First-principles data

conversion of adsorbed MoO2F2 and adsorbed silicon into adsorbed MoO2F and adsorbed SiF on Mo(110) by RPBE//rev-vdW-DF2 (remark: this method puts whole depositions too far uphill) => surface reaction energy ΔE, each adsorbate in its own cell -0.60 eV
amorphous SiO2 with 4.1 OH per nm², reaction O-H* + Ti(NMe2)4 → O-Ti(NMe2)3* + HNMe2 (Ti(NMe2)4 = tetrakis(dimethylamido)titanium) at a full inhibitor layer of bis(dimethylamino)dimethylsilane (bound by SiMe2(NMe2)2 + H* → SiC4H12N* + C2H7N; 2.1 per nm²), 1.45 nm² cell by ωB97M-V//r2SCAN+rVV10 (remark: not checked against measurements; one patch of a glass that a learned potential made; the slab has a lower form) => adsorbed-product state energy with respect to the isolated reactants -0.98 eV, E(separated products) − E(separated reactants) -0.83 eV
the reaction cyclo[C(CH(CH3)2)CH2CH2CH(CH3)CH2CH2]* → cyclo[C(CH(CH3)2)CH2CH2CH(CH3)CH2CH]* + H* on Ru(10-15) by r2SCAN+rVV10//rev-vdW-DF2 (remark: not checked against measurements) => surface reaction energy ΔE, each adsorbate in its own cell -0.75 eV